Relaxed structures from a DFT study of these cases:
- tricarbonyl(trimethylenemethane)ruthenium adsorbed on a full inhibitor layer of aniline (bound by aniline → C6H6N* + ½ H2; 3.9 per nm²) on bare Cu(100)
- the reaction Ru(tmm)(CO)3 → Ru(tmm)(CO)2* + CO* (Ru(tmm)(CO)3 = tricarbonyl(trimethylenemethane)ruthenium) at a full inhibitor layer of aniline (bound by aniline → C6H6N* + ½ H2; 3.9 per nm²) on bare Cu(100)
- tricarbonyl(trimethylenemethane)ruthenium adsorbed on a full inhibitor layer of aniline (bound by aniline → C6H6N* + ½ H2; 3.9 per nm²), less one molecule per cell, on bare Cu(100)
- the reaction Ru(tmm)(CO)3 → Ru(tmm)(CO)2* + CO* (Ru(tmm)(CO)3 = tricarbonyl(trimethylenemethane)ruthenium) at a full inhibitor layer of aniline (bound by aniline → C6H6N* + ½ H2; 3.9 per nm²), less one molecule per cell, on bare Cu(100)

They can include metastable forms and reference structures, such as a clean host or a free molecule. Learned potentials proposed many of the starting structures, and made any amorphous part.

A slab (C31Cu64H30N4O3Ru), relaxed in r2SCAN+rVV10 with the first 32 atoms held:
133
Lattice="10.07 0 0 0 10.07 0 0 0 27.5" pbc="T T F"
Cu 1.259 1.259 6
Cu 3.776 1.259 6
Cu 6.294 1.259 6
Cu 8.811 1.259 6
Cu 1.259 3.776 6
Cu 3.776 3.776 6
Cu 6.294 3.776 6
Cu 8.811 3.776 6
Cu 1.259 6.294 6
Cu 3.776 6.294 6
Cu 6.294 6.294 6
Cu 8.811 6.294 6
Cu 1.259 8.811 6
Cu 3.776 8.811 6
Cu 6.294 8.811 6
Cu 8.811 8.811 6
Cu 0 0 7.78
Cu 2.518 0 7.78
Cu 5.035 0 7.78
Cu 7.552 0 7.78
Cu 0 2.518 7.78
Cu 2.518 2.518 7.78
Cu 5.035 2.518 7.78
Cu 7.552 2.518 7.78
Cu 0 5.035 7.78
Cu 2.518 5.035 7.78
Cu 5.035 5.035 7.78
Cu 7.552 5.035 7.78
Cu 0 7.552 7.78
Cu 2.518 7.552 7.78
Cu 5.035 7.552 7.78
Cu 7.552 7.552 7.78
Cu 1.25 1.235 9.52
Cu 8.79 1.234 9.542
Cu 1.267 3.8 9.532
Cu 3.819 1.284 9.561
Cu 6.299 1.27 9.61
Cu 3.767 3.799 9.588
Cu 6.261 3.772 9.551
Cu 8.827 3.796 9.552
Cu 1.268 6.315 9.608
Cu 3.761 6.272 9.618
Cu 6.245 6.315 9.613
Cu 8.84 6.297 9.573
Cu 1.26 8.764 9.603
Cu 3.792 8.798 9.559
Cu 6.315 8.803 9.643
Cu 8.798 8.807 9.567
Cu 2.506 0.033 11.244
Cu 0.006 2.492 11.211
Cu 2.492 2.462 11.214
Cu 7.552 5.014 11.227
Cu 0.014 0.029 11.271
Cu 5.044 0.043 11.285
Cu 7.599 2.543 11.26
Cu 7.553 0.059 11.441
Cu 2.457 4.975 11.382
Cu 5.044 5.032 11.394
Cu 10.032 4.955 11.398
Cu 7.533 7.496 11.367
Cu 0.027 7.579 11.393
Cu 2.536 7.619 11.418
Cu 5.073 2.509 11.467
Cu 5.064 7.603 11.473
N 1.208 5.209 12.948
N 8.882 7.489 12.926
N 4.755 3.83 12.963
N 3.763 7.416 12.987
H 3.619 0.03 13.094
H 9.828 9.971 13.105
H 1.048 2.535 13.247
H 3.77 3.741 13.206
H 7.408 4.119 13.194
H 1.242 6.2 13.18
H 3.801 6.44 13.275
C 8.746 9.871 13.335
H 8.718 6.608 13.407
C 8.296 8.544 13.596
H 8.527 1.893 13.824
C 8.124 0.897 13.977
C 6.87 4.16 14.148
C 1.134 4.496 14.148
C 3.69 8.209 14.138
C 3.596 9.605 14.072
C 1.039 3.097 14.187
C 5.48 3.99 14.15
C 7.258 8.365 14.529
H 6.914 7.357 14.749
C 7.075 0.695 14.854
H 3.473 1.394 15.114
C 6.68 9.455 15.15
C 3.517 0.316 15.212
H 6.596 1.539 15.336
C 7.582 4.327 15.326
H 8.661 4.434 15.289
H 0.846 1.334 15.377
C 0.927 2.414 15.389
H 3.746 3.864 15.427
C 4.826 3.993 15.394
C 1.137 5.18 15.378
H 1.215 6.263 15.376
C 3.717 7.626 15.417
H 3.828 6.549 15.505
O 0.478 8.728 15.544
H 5.893 9.288 15.872
C 3.518 9.795 16.472
C 0.93 3.102 16.599
C 5.541 4.164 16.572
C 6.922 4.334 16.55
C 1.042 4.49 16.578
C 3.624 8.408 16.56
C 10.06 8.833 16.574
H 3.47 0.341 17.362
H 0.843 2.564 17.535
H 5.009 4.164 17.517
H 7.479 4.456 17.47
H 1.043 5.048 17.508
H 3.665 7.924 17.531
O 6.744 7.359 17.863
C 7.713 7.953 17.991
C 8.483 0.6 18.141
O 7.998 1.635 18.101
Ru 9.307 8.955 18.33
H 1.375 7.104 18.709
H 1.992 9.466 18.861
C 0.464 7.324 19.254
C 1.077 9.65 19.409
H 9.958 6.47 19.592
H 0.98 0.556 19.867
C 0.399 8.541 20.003
C 9.189 8.842 20.565
H 8.577 8.027 20.933
H 9.046 9.8 21.049

A slab (C31Cu64H30N4O3Ru), relaxed in r2SCAN+rVV10 with the first 32 atoms held:
133
Lattice="10.07 0 0 0 10.07 0 0 0 27.5" pbc="T T F"
Cu 1.259 1.259 6
Cu 3.776 1.259 6
Cu 6.294 1.259 6
Cu 8.811 1.259 6
Cu 1.259 3.776 6
Cu 3.776 3.776 6
Cu 6.294 3.776 6
Cu 8.811 3.776 6
Cu 1.259 6.294 6
Cu 3.776 6.294 6
Cu 6.294 6.294 6
Cu 8.811 6.294 6
Cu 1.259 8.811 6
Cu 3.776 8.811 6
Cu 6.294 8.811 6
Cu 8.811 8.811 6
Cu 0 0 7.78
Cu 2.518 0 7.78
Cu 5.035 0 7.78
Cu 7.552 0 7.78
Cu 0 2.518 7.78
Cu 2.518 2.518 7.78
Cu 5.035 2.518 7.78
Cu 7.552 2.518 7.78
Cu 0 5.035 7.78
Cu 2.518 5.035 7.78
Cu 5.035 5.035 7.78
Cu 7.552 5.035 7.78
Cu 0 7.552 7.78
Cu 2.518 7.552 7.78
Cu 5.035 7.552 7.78
Cu 7.552 7.552 7.78
Cu 1.252 1.237 9.519
Cu 8.79 1.236 9.545
Cu 1.266 3.797 9.531
Cu 3.821 1.283 9.563
Cu 6.299 1.271 9.612
Cu 3.767 3.798 9.588
Cu 6.261 3.77 9.552
Cu 8.825 3.794 9.551
Cu 1.266 6.315 9.605
Cu 3.76 6.272 9.619
Cu 6.243 6.316 9.613
Cu 8.838 6.298 9.571
Cu 1.26 8.765 9.598
Cu 3.794 8.798 9.56
Cu 6.313 8.804 9.644
Cu 8.798 8.808 9.568
Cu 2.515 0.032 11.244
Cu 0.004 2.49 11.215
Cu 2.493 2.457 11.217
Cu 7.55 5.013 11.225
Cu 0.024 0.03 11.266
Cu 5.039 0.045 11.295
Cu 7.598 2.547 11.267
Cu 7.554 0.062 11.434
Cu 2.453 4.968 11.378
Cu 5.05 5.031 11.397
Cu 10.026 4.957 11.39
Cu 7.532 7.496 11.366
Cu 0.026 7.583 11.393
Cu 2.529 7.624 11.413
Cu 5.072 2.509 11.469
Cu 5.059 7.611 11.478
N 1.197 5.195 12.937
N 8.885 7.491 12.926
N 4.742 3.838 12.963
N 3.737 7.38 12.977
H 9.821 9.979 13.125
H 0.979 2.523 13.229
H 3.754 3.726 13.186
H 1.248 6.184 13.173
H 3.804 6.39 13.211
H 7.371 4.275 13.264
H 3.364 10.039 13.284
H 8.719 6.609 13.405
C 8.745 9.871 13.366
C 8.279 8.544 13.585
H 8.503 1.891 13.855
C 8.098 0.893 13.987
C 1.101 4.48 14.136
C 0.975 3.084 14.171
C 5.442 3.948 14.171
C 6.819 4.201 14.208
C 3.661 8.095 14.179
C 3.447 9.479 14.221
C 7.194 8.361 14.463
H 6.833 7.352 14.647
C 7.017 0.685 14.823
C 6.601 9.444 15.082
H 6.528 1.523 15.304
C 3.378 0.092 15.426
H 3.236 1.166 15.418
H 0.717 1.323 15.364
C 0.838 2.401 15.372
H 3.699 3.625 15.399
C 4.77 3.816 15.398
C 7.501 4.32 15.41
H 8.571 4.501 15.405
C 1.116 5.162 15.366
H 1.215 6.244 15.371
H 3.99 6.353 15.405
C 3.804 7.424 15.406
H 5.792 9.274 15.777
H 9.254 9.086 15.98
H 0.949 8.981 16.51
C 0.857 3.088 16.581
C 5.454 3.933 16.6
C 6.822 4.189 16.618
C 1.006 4.472 16.564
C 3.725 8.108 16.61
C 3.508 9.485 16.636
C 9.977 8.762 16.716
H 7.528 7.77 17.168
H 0.756 2.555 17.517
H 4.911 3.813 17.531
H 1.024 5.028 17.494
H 3.855 7.558 17.536
C 9.662 7.636 17.539
H 7.359 4.264 17.555
H 3.46 10.024 17.575
C 8.285 7.493 17.89
O 7.21 1.264 18.149
C 8.024 0.499 18.396
H 1.564 7.596 18.442
H 8.009 6.729 18.607
C 0.513 7.4 18.611
Ru 9.345 9.244 18.817
C 0.712 0.349 19.258
H 0.278 6.633 19.34
O 1.602 1.023 19.521
C 8.756 8.933 20.609
O 8.401 8.705 21.673

A slab (C31Cu64H30N4O3Ru), relaxed in r2SCAN+rVV10 with the first 32 atoms held:
133
Lattice="10.07 0 0 0 10.07 0 0 0 27.5" pbc="T T F"
Cu 1.259 1.259 6
Cu 3.776 1.259 6
Cu 6.294 1.259 6
Cu 8.811 1.259 6
Cu 1.259 3.776 6
Cu 3.776 3.776 6
Cu 6.294 3.776 6
Cu 8.811 3.776 6
Cu 1.259 6.294 6
Cu 3.776 6.294 6
Cu 6.294 6.294 6
Cu 8.811 6.294 6
Cu 1.259 8.811 6
Cu 3.776 8.811 6
Cu 6.294 8.811 6
Cu 8.811 8.811 6
Cu 0 0 7.78
Cu 2.518 0 7.78
Cu 5.035 0 7.78
Cu 7.552 0 7.78
Cu 0 2.518 7.78
Cu 2.518 2.518 7.78
Cu 5.035 2.518 7.78
Cu 7.552 2.518 7.78
Cu 0 5.035 7.78
Cu 2.518 5.035 7.78
Cu 5.035 5.035 7.78
Cu 7.552 5.035 7.78
Cu 0 7.552 7.78
Cu 2.518 7.552 7.78
Cu 5.035 7.552 7.78
Cu 7.552 7.552 7.78
Cu 1.239 1.216 9.519
Cu 8.811 1.209 9.546
Cu 1.27 3.8 9.535
Cu 6.259 3.777 9.543
Cu 8.833 3.798 9.547
Cu 3.812 1.286 9.557
Cu 6.299 1.277 9.592
Cu 3.767 3.803 9.598
Cu 1.268 6.325 9.618
Cu 3.756 6.265 9.631
Cu 6.238 6.312 9.615
Cu 8.843 6.296 9.57
Cu 1.248 8.785 9.603
Cu 3.778 8.79 9.555
Cu 6.311 8.799 9.622
Cu 8.817 8.827 9.569
Cu 2.487 0.039 11.22
Cu 0.024 2.46 11.169
Cu 2.503 2.471 11.202
Cu 7.625 2.554 11.227
Cu 7.531 5.026 11.222
Cu 5.02 0.025 11.257
Cu 7.553 7.524 11.327
Cu 7.5 0.076 11.383
Cu 10.009 4.926 11.414
Cu 2.416 4.995 11.403
Cu 5.014 5.007 11.401
Cu 0.048 7.592 11.356
Cu 2.551 7.63 11.432
Cu 5.127 2.491 11.461
Cu 5.077 7.577 11.465
H 9.642 0.017 12.546
N 8.919 7.582 12.899
N 4.846 3.772 13.002
N 3.795 7.447 13.016
H 3.871 0.077 13.093
N 1.077 5.204 13.064
H 0.957 2.552 13.211
H 7.504 4.221 13.244
C 8.784 9.968 13.207
H 3.87 3.631 13.253
H 1.119 6.195 13.297
H 3.8 6.475 13.32
H 8.708 6.706 13.371
H 8.586 2.001 13.621
C 8.391 8.648 13.572
C 8.258 1.002 13.894
C 3.803 8.258 14.149
C 3.839 9.659 14.073
C 1.108 3.049 14.173
C 5.545 4.105 14.155
C 6.922 4.393 14.156
C 1.152 4.465 14.204
C 7.459 8.489 14.623
C 7.334 0.831 14.934
H 7.133 7.491 14.894
H 3.927 1.457 15.095
C 3.853 0.381 15.209
H 1.433 1.224 15.192
H 8.611 5.122 15.249
H 6.782 1.684 15.312
C 1.351 2.299 15.294
C 7.547 4.898 15.286
C 6.946 9.587 15.281
H 3.817 3.955 15.423
C 4.868 4.22 15.384
C 3.787 7.695 15.44
C 1.334 5.071 15.481
H 1.35 6.154 15.543
H 3.791 6.615 15.535
O 0.588 8.548 15.722
C 10.003 9.437 15.97
H 6.204 9.437 16.056
Cu 8.965 0.805 16.496
C 1.62 2.899 16.549
C 5.494 4.732 16.509
C 6.831 5.116 16.463
C 3.797 9.879 16.478
C 1.596 4.316 16.599
C 3.769 8.488 16.576
H 7.661 2.823 16.95
H 2.284 2.354 17.227
H 7.307 5.549 17.334
H 3.812 0.427 17.369
H 4.925 4.851 17.425
H 1.829 4.818 17.532
H 3.738 8.014 17.552
C 7.986 2.086 17.68
H 7.223 1.325 17.883
H 9.156 4.488 17.89
Ru 0.382 1.982 18.441
C 1.006 0.207 18.553
C 9.258 3.884 18.781
O 1.318 9.197 18.805
C 8.521 2.686 18.892
C 1.627 2.568 19.673
H 9.601 4.384 19.678
H 8.418 0.831 20.007
C 8.891 1.804 19.955
O 2.381 2.913 20.472
H 9.198 2.224 20.905

A slab (C31Cu64H30N4O3Ru), relaxed in r2SCAN+rVV10 with the first 32 atoms held:
133
Lattice="10.07 0 0 0 10.07 0 0 0 27.5" pbc="T T F"
Cu 1.259 1.259 6
Cu 3.776 1.259 6
Cu 6.294 1.259 6
Cu 8.811 1.259 6
Cu 1.259 3.776 6
Cu 3.776 3.776 6
Cu 6.294 3.776 6
Cu 8.811 3.776 6
Cu 1.259 6.294 6
Cu 3.776 6.294 6
Cu 6.294 6.294 6
Cu 8.811 6.294 6
Cu 1.259 8.811 6
Cu 3.776 8.811 6
Cu 6.294 8.811 6
Cu 8.811 8.811 6
Cu 0 0 7.78
Cu 2.518 0 7.78
Cu 5.035 0 7.78
Cu 7.552 0 7.78
Cu 0 2.518 7.78
Cu 2.518 2.518 7.78
Cu 5.035 2.518 7.78
Cu 7.552 2.518 7.78
Cu 0 5.035 7.78
Cu 2.518 5.035 7.78
Cu 5.035 5.035 7.78
Cu 7.552 5.035 7.78
Cu 0 7.552 7.78
Cu 2.518 7.552 7.78
Cu 5.035 7.552 7.78
Cu 7.552 7.552 7.78
Cu 1.238 1.216 9.526
Cu 1.256 3.798 9.543
Cu 6.28 3.778 9.544
Cu 8.813 1.214 9.552
Cu 3.8 1.28 9.563
Cu 6.292 1.276 9.587
Cu 3.791 3.781 9.569
Cu 8.85 3.8 9.564
Cu 1.248 6.326 9.622
Cu 3.778 6.284 9.593
Cu 6.252 6.309 9.61
Cu 8.848 6.291 9.578
Cu 1.238 8.786 9.608
Cu 3.762 8.795 9.562
Cu 6.296 8.801 9.615
Cu 8.81 8.827 9.57
Cu 2.472 0.036 11.237
Cu 0.029 2.451 11.198
Cu 2.492 2.491 11.211
Cu 7.624 2.552 11.231
Cu 7.557 5.022 11.231
Cu 5.005 0.026 11.26
Cu 2.484 5.007 11.263
Cu 7.529 7.525 11.312
Cu 7.477 0.079 11.376
Cu 5.044 5.012 11.38
Cu 0.029 7.599 11.375
Cu 2.514 7.585 11.428
Cu 5.126 2.489 11.451
Cu 0.011 4.906 11.506
Cu 5.053 7.581 11.455
H 9.531 0.08 12.625
N 8.854 7.607 12.883
N 4.803 3.79 12.965
N 3.766 7.389 12.988
H 3.8 0.015 13.111
H 3.817 3.632 13.171
C 8.652 9.988 13.25
H 7.427 4.365 13.33
H 3.788 6.413 13.277
H 8.663 6.721 13.345
H 0.467 2.559 13.393
N 0.494 5.2 13.382
H 0.634 6.183 13.608
C 8.281 8.65 13.562
H 8.361 2.004 13.716
C 8.072 0.986 13.957
C 3.712 8.181 14.135
C 3.728 9.582 14.081
C 5.447 4.094 14.16
C 6.806 4.446 14.228
C 0.752 3.008 14.346
C 0.776 4.431 14.435
C 7.324 8.435 14.579
H 7.015 7.42 14.806
C 7.134 0.756 14.966
H 3.754 1.362 15.138
C 3.693 0.283 15.232
H 1.273 1.153 15.213
H 3.675 3.812 15.339
C 6.772 9.495 15.265
H 6.575 1.584 15.386
C 1.173 2.218 15.378
C 4.716 4.115 15.362
C 7.362 4.915 15.41
H 8.41 5.198 15.423
C 3.653 7.592 15.411
H 3.66 6.51 15.486
C 1.162 4.983 15.702
H 1.178 6.062 15.808
O 0.414 8.429 15.752
H 6.028 9.3 16.027
C 9.843 9.337 15.975
Cu 8.874 0.745 16.502
C 5.276 4.583 16.54
C 3.611 9.756 16.486
C 1.596 2.76 16.631
C 6.594 5.025 16.569
C 3.593 8.363 16.56
C 1.585 4.187 16.728
H 7.611 2.787 16.922
H 2.399 2.228 17.135
H 3.591 0.284 17.39
H 4.668 4.623 17.439
H 7.023 5.414 17.483
H 3.535 7.873 17.526
H 1.946 4.652 17.64
C 7.926 2.068 17.674
H 9.092 4.469 17.835
H 7.157 1.315 17.886
Ru 0.275 1.955 18.435
C 0.857 0.17 18.561
C 9.192 3.885 18.739
O 1.154 9.156 18.817
C 8.438 2.699 18.884
C 1.569 2.528 19.617
H 9.54 4.408 19.622
C 8.772 1.844 19.976
H 8.28 0.882 20.053
O 2.369 2.88 20.368
H 9.093 2.283 20.912

A slab (C25Cu64H24N3O3Ru), relaxed in r2SCAN+rVV10 with the first 32 atoms held:
120
Lattice="10.07 0 0 0 10.07 0 0 0 27.5" pbc="T T F"
Cu 1.259 1.259 6
Cu 3.776 1.259 6
Cu 6.294 1.259 6
Cu 8.811 1.259 6
Cu 1.259 3.776 6
Cu 3.776 3.776 6
Cu 6.294 3.776 6
Cu 8.811 3.776 6
Cu 1.259 6.294 6
Cu 3.776 6.294 6
Cu 6.294 6.294 6
Cu 8.811 6.294 6
Cu 1.259 8.811 6
Cu 3.776 8.811 6
Cu 6.294 8.811 6
Cu 8.811 8.811 6
Cu 0 0 7.78
Cu 2.518 0 7.78
Cu 5.035 0 7.78
Cu 7.552 0 7.78
Cu 0 2.518 7.78
Cu 2.518 2.518 7.78
Cu 5.035 2.518 7.78
Cu 7.552 2.518 7.78
Cu 0 5.035 7.78
Cu 2.518 5.035 7.78
Cu 5.035 5.035 7.78
Cu 7.552 5.035 7.78
Cu 0 7.552 7.78
Cu 2.518 7.552 7.78
Cu 5.035 7.552 7.78
Cu 7.552 7.552 7.78
Cu 8.789 1.231 9.535
Cu 1.269 1.252 9.516
Cu 6.259 3.764 9.546
Cu 8.853 3.799 9.541
Cu 3.818 1.266 9.592
Cu 6.264 1.253 9.614
Cu 1.279 3.803 9.563
Cu 3.76 3.801 9.597
Cu 1.24 6.306 9.599
Cu 3.78 6.271 9.625
Cu 6.264 6.296 9.59
Cu 8.851 6.305 9.592
Cu 1.224 8.776 9.578
Cu 3.813 8.813 9.577
Cu 6.299 8.822 9.607
Cu 8.791 8.801 9.583
Cu 2.508 2.462 11.241
Cu 7.599 2.536 11.226
Cu 10.055 2.472 11.22
Cu 7.571 4.999 11.203
Cu 0.026 0.036 11.254
Cu 7.531 7.492 11.32
Cu 2.53 7.602 11.274
Cu 2.492 10.062 11.267
Cu 4.978 0.014 11.438
Cu 7.569 0.059 11.376
Cu 5.058 2.52 11.432
Cu 5.053 5.042 11.423
Cu 10.059 4.961 11.419
Cu 2.5 5.078 11.414
Cu 5.028 7.553 11.419
Cu 10.058 7.627 11.485
H 1.348 2.503 12.985
N 4.873 3.794 12.973
N 1.23 5.186 12.988
H 7.569 3.792 13.101
N 8.95 7.419 13.177
H 3.9 3.779 13.27
H 1.186 6.151 13.306
H 8.803 6.431 13.389
C 7.788 8.111 13.377
C 7.812 9.548 13.427
C 6.508 7.468 13.539
C 6.619 0.21 13.578
C 5.362 9.634 13.625
H 8.77 10.028 13.61
H 6.487 6.398 13.717
C 5.329 8.22 13.667
H 6.675 1.275 13.775
H 4.478 0.131 13.898
H 4.402 7.716 13.922
C 1.437 2.962 13.978
C 5.664 3.803 14.128
C 7.066 3.804 14.077
C 1.354 4.357 14.101
O 2.003 8.482 14.616
H 1.654 1.063 14.92
C 1.587 2.134 15.077
C 7.834 3.794 15.231
H 8.916 3.776 15.151
C 5.063 3.803 15.396
C 1.407 4.881 15.406
H 3.981 3.8 15.467
H 1.332 5.953 15.549
C 1.316 8.549 15.532
O 8.033 6.811 16.291
C 1.646 2.669 16.359
O 8.67 1.039 16.464
C 5.835 3.799 16.549
C 7.224 3.794 16.479
C 1.546 4.049 16.507
C 8.92 7.475 16.564
C 9.326 0.131 16.682
Ru 0.264 8.638 17.123
H 1.768 2.023 17.219
H 7.825 3.781 17.38
H 5.339 3.796 17.514
H 1.592 4.486 17.497
H 2.449 6.991 17.973
H 2.836 9.45 18.092
C 1.446 7.171 18.342
C 1.823 9.555 18.459
H 0.875 6.296 18.628
H 1.553 0.459 18.845
C 1.153 8.41 18.991
C 9.843 8.611 19.308
H 9.248 7.758 19.612
H 9.532 9.572 19.697

A slab (C25Cu64H24N3O3Ru), relaxed in r2SCAN+rVV10 with the first 32 atoms held:
120
Lattice="10.07 0 0 0 10.07 0 0 0 27.5" pbc="T T F"
Cu 1.259 1.259 6
Cu 3.776 1.259 6
Cu 6.294 1.259 6
Cu 8.811 1.259 6
Cu 1.259 3.776 6
Cu 3.776 3.776 6
Cu 6.294 3.776 6
Cu 8.811 3.776 6
Cu 1.259 6.294 6
Cu 3.776 6.294 6
Cu 6.294 6.294 6
Cu 8.811 6.294 6
Cu 1.259 8.811 6
Cu 3.776 8.811 6
Cu 6.294 8.811 6
Cu 8.811 8.811 6
Cu 0 0 7.78
Cu 2.518 0 7.78
Cu 5.035 0 7.78
Cu 7.552 0 7.78
Cu 0 2.518 7.78
Cu 2.518 2.518 7.78
Cu 5.035 2.518 7.78
Cu 7.552 2.518 7.78
Cu 0 5.035 7.78
Cu 2.518 5.035 7.78
Cu 5.035 5.035 7.78
Cu 7.552 5.035 7.78
Cu 0 7.552 7.78
Cu 2.518 7.552 7.78
Cu 5.035 7.552 7.78
Cu 7.552 7.552 7.78
Cu 8.792 1.238 9.536
Cu 1.265 1.257 9.518
Cu 8.853 3.805 9.548
Cu 3.816 1.267 9.594
Cu 6.263 1.253 9.611
Cu 1.277 3.806 9.566
Cu 3.76 3.791 9.595
Cu 6.26 3.763 9.55
Cu 1.24 6.309 9.595
Cu 3.783 6.267 9.617
Cu 6.27 6.288 9.595
Cu 8.848 6.305 9.594
Cu 1.224 8.782 9.578
Cu 3.811 8.812 9.571
Cu 6.304 8.815 9.6
Cu 8.793 8.806 9.585
Cu 2.492 2.459 11.247
Cu 7.601 2.538 11.218
Cu 10.064 2.487 11.241
Cu 7.57 4.993 11.228
Cu 0.024 0.056 11.261
Cu 7.539 7.488 11.325
Cu 2.543 7.603 11.262
Cu 2.486 10.064 11.27
Cu 7.567 0.061 11.371
Cu 5.061 2.504 11.449
Cu 5.035 5.019 11.41
Cu 10.058 4.975 11.42
Cu 2.507 5.06 11.406
Cu 5.036 7.537 11.411
Cu 4.976 10.066 11.414
Cu 10.064 7.655 11.477
N 4.837 3.753 12.983
N 1.257 5.304 12.951
H 7.487 3.355 13.23
H 1.207 6.297 13.172
N 8.993 7.459 13.183
H 1.488 2.643 13.285
H 3.861 3.79 13.272
H 8.869 6.471 13.408
C 7.817 8.123 13.379
C 7.797 9.563 13.417
C 6.574 0.185 13.53
C 6.557 7.442 13.534
C 5.337 9.567 13.55
H 8.733 0.001 13.631
C 5.35 8.151 13.617
H 6.586 1.252 13.724
H 6.567 6.374 13.722
H 4.429 0.037 13.8
H 4.441 7.617 13.874
C 7.013 3.802 14.109
C 5.626 4.018 14.107
C 1.43 3.213 14.217
C 1.297 4.608 14.161
O 2.311 8.679 14.78
H 8.865 3.941 15.174
C 7.797 4.129 15.207
C 5.049 4.548 15.276
H 3.975 4.71 15.31
H 1.561 1.462 15.436
C 1.462 2.542 15.432
C 1.195 5.302 15.381
H 1.069 6.38 15.358
C 2.796 8.874 15.802
H 4.751 1.248 15.922
H 5.98 9.16 16.017
C 7.216 4.678 16.346
C 5.836 4.871 16.372
C 1.362 3.241 16.631
C 1.227 4.627 16.591
C 4.542 1.136 16.979
C 5.742 9.11 17.071
H 7.828 4.93 17.203
H 5.361 5.278 17.257
H 4.109 2.003 17.463
H 1.141 5.187 17.515
Ru 3.542 9.262 17.516
H 1.376 2.718 17.578
H 6.242 8.334 17.637
C 5.336 0.231 17.749
C 3.385 7.508 18.256
C 1.925 9.965 18.251
O 0.976 0.324 18.728
O 3.341 6.461 18.718
C 4.894 0.034 19.094
H 4.465 0.872 19.629
H 5.385 9.352 19.699

A slab (C18Cu64H18N3), relaxed in r2SCAN+rVV10 with the first 32 atoms held:
103
Lattice="10.07 0 0 0 10.07 0 0 0 25" pbc="T T F"
Cu 1.259 1.259 6
Cu 3.776 1.259 6
Cu 6.294 1.259 6
Cu 8.811 1.259 6
Cu 1.259 3.776 6
Cu 3.776 3.776 6
Cu 6.294 3.776 6
Cu 8.811 3.776 6
Cu 1.259 6.294 6
Cu 3.776 6.294 6
Cu 6.294 6.294 6
Cu 8.811 6.294 6
Cu 1.259 8.811 6
Cu 3.776 8.811 6
Cu 6.294 8.811 6
Cu 8.811 8.811 6
Cu 0 0 7.78
Cu 2.518 0 7.78
Cu 5.035 0 7.78
Cu 7.552 0 7.78
Cu 0 2.518 7.78
Cu 2.518 2.518 7.78
Cu 5.035 2.518 7.78
Cu 7.552 2.518 7.78
Cu 0 5.035 7.78
Cu 2.518 5.035 7.78
Cu 5.035 5.035 7.78
Cu 7.552 5.035 7.78
Cu 0 7.552 7.78
Cu 2.518 7.552 7.78
Cu 5.035 7.552 7.78
Cu 7.552 7.552 7.78
Cu 8.793 1.235 9.532
Cu 1.268 1.255 9.518
Cu 6.261 3.765 9.548
Cu 8.855 3.805 9.545
Cu 3.817 1.265 9.597
Cu 6.261 1.251 9.609
Cu 1.279 3.803 9.564
Cu 3.762 3.791 9.595
Cu 1.238 6.307 9.595
Cu 3.782 6.271 9.618
Cu 6.268 6.29 9.596
Cu 8.847 6.305 9.594
Cu 1.222 8.781 9.578
Cu 3.812 8.814 9.577
Cu 6.298 8.816 9.605
Cu 8.79 8.806 9.581
Cu 2.495 2.461 11.247
Cu 7.604 2.536 11.21
Cu 10.064 2.481 11.235
Cu 7.572 4.995 11.226
Cu 0.023 0.052 11.258
Cu 7.533 7.492 11.321
Cu 2.534 7.603 11.265
Cu 2.484 10.062 11.272
Cu 4.972 0.002 11.435
Cu 7.564 0.062 11.365
Cu 5.067 2.504 11.446
Cu 5.038 5.023 11.408
Cu 10.06 4.963 11.419
Cu 2.51 5.064 11.402
Cu 5.03 7.541 11.42
Cu 10.056 7.652 11.48
N 1.252 5.282 12.95
N 4.88 3.752 12.98
H 1.491 2.621 13.243
H 7.543 3.356 13.172
H 1.191 6.272 13.178
N 8.934 7.449 13.156
H 3.913 3.78 13.297
H 8.801 6.465 13.392
C 7.773 8.137 13.373
C 7.783 9.575 13.416
C 6.578 0.22 13.563
C 6.504 7.48 13.551
C 5.33 9.629 13.617
H 8.733 10.065 13.61
H 6.498 6.41 13.729
C 5.316 8.215 13.675
H 6.614 1.286 13.753
H 4.44 0.12 13.882
H 4.398 7.697 13.937
C 7.089 3.839 14.044
C 5.7 4.041 14.075
C 1.37 4.577 14.149
C 1.507 3.182 14.183
H 8.971 4.034 15.047
C 7.903 4.212 15.106
C 5.153 4.593 15.248
H 4.079 4.742 15.308
H 1.74 1.42 15.369
C 1.636 2.5 15.384
C 1.358 5.259 15.379
H 1.238 6.339 15.376
C 7.35 4.794 16.242
C 5.968 4.964 16.306
C 1.629 3.187 16.593
C 1.485 4.572 16.577
H 7.984 5.09 17.068
H 5.517 5.398 17.191
H 1.738 2.654 17.53
H 1.473 5.127 17.508
